Crystal & Symmetry & System & Functional & Computed maximum gap around the Fermi energy [eV] & Computed HOMO-LUMO gap [eV] \\
\hline
Sn$_{2}$BiSb$_{3}$Te$_{8}$ & Cm & neutral Sn antisite on the Te site (site 7 of 8), 42-atom cell & hybrid DFT (HSE06) & 0.450 & 0.031 \\
YMnGeO$_{5}$ & P$\bar{1}$ & In replacing Ge, 1 in 4 & DFT (r2SCAN) & 0.878 & 0.878 \\